DFT results

According to r2SCAN meta-GGA, Si dangling bond back-bonded to two Si and one O near the Al₂O₃/Si(001) interface (0.6 Å into the Si from interface 2, the lower (001) face of Si against Al2O3, total charge 0, reaction: Si• + HCl → Si-Cl + H) (remark: one path at one site in one model; an end point may not be fully relaxed; not checked against measurements) has a ΔE_rxn (separated reactants → separated products) of 0.31 eV.